DFT-r2SCAN predicts that Ti at the coincidence interface of Mo(110) with Ti(0001) (substituting on the most compressed Mo site, one solute atom per 1.05 nm², matched at 15:14 surface cells, rotated by 0.4°, Ti strained by 1.4% and -0.6%) (remark: not checked against measurements; an idealized interface, with no sites tried inside the Ti; the partner has distorted; a lower, rearranged form isn't counted) has an impurity segregation energy with respect to the substitutional position in bulk Mo (negative = attractive) of 0.21 eV.
DFT-r2SCAN predicts that Ni on Ti's site in rutile TiO2 (P42/mnm) (charge 0) (remark: such values missed their lab check; metastable, as the same atoms form a lower defect; the ground state's spin is unsure) has an initial-state contribution to the O 1s XPS binding-energy shift from the pristine crystal, averaged over 6 atoms 1.9 Å from the defect centre of 0.35 eV, an initial-state contribution to the O 1s XPS binding-energy shift from the pristine crystal, averaged over 4 atoms 3.5 Å from the defect centre of -0.02 eV and an initial-state contribution to the O 1s XPS binding-energy shift from the pristine crystal, averaged over 2 atoms 5.4 Å from the defect centre of -0.04 eV.
DFT-r2SCAN predicts that an O atom (bonded to 1 In and 3 Ga; to 3 Ga without the defect; 3.44 Å from the defect) at an O vacancy (charge +2; the missing O was bonded to 2 In and 2 Zn; nearest metals In at 1.8 Å, Zn at 2.0 Å, Zn at 2.3 Å, In at 3.0 Å and Ga at 3.3 Å) in non-crystalline In–Ga–Zn oxide with [In]:[Ga]:[Zn] = 2:3:1 (remark: such values missed their lab check; a learned potential made the glass) has a C_Q(¹⁷O) of 2.86 MHz and a ηQ of 0.62.
RPBE//rev-vdW-DF2 predicts that Al(CH3)F* → Al(CH3)* + F* on Al/Rh-terminated RhAl(110) with 6.9 Al(CH3)/nm² preadsorbed (in-plane cell area 1.01 nm²) (remark: the saddle has no imaginary mode on a rigid slab; the surface itself rearranges; the layer rearranges into a higher form than its reference, and a lower one may exist) has a ΔEa,app (covered − clean), with gas-phase reference states of 2.84 eV.